formula & symmetry & method & remark & result \\
\hline
half-Heusler HfPtGe & F-43m & PW91 & - & bulk modulus 151 GPa \\
indium mononitride (InN) & P-6m2, no. 187 & PBE & doubtful & density of states within about 0.2 eV of the Fermi level 0.173 states/eV per atom \\